Crystal & Symmetry & Method & Theoretical smallest direct band-gap energy E$_{g}$,dir [eV] & Theoretical band gap with SOC [eV] \\
\hline
C14H11FN2OS & P-1 & DFT-HSE06 & 3.35 & 3.31 \\